Simulation summary

[r2SCAN+rVV10] adsorbate-free β-Si3N4(0001), surface Si atom (bonded to 3 N, and to Cl of the adsorbate; 0.3 Å below the adsorbate-free surface's top heavy atom; one of 3 alike) beside reacted AlCl3 (split into Al (on N) and 3 × Cl (on Si)), coverage 0.67 per nm² (remark: the surface is metastable, as it has a lower form; other products may be lower): smallest bond length d(Si–N) = 1.70 Å, d_max(Si–N) = 1.76 Å, r(Si_surf–Cl_ads) = 2.08 Å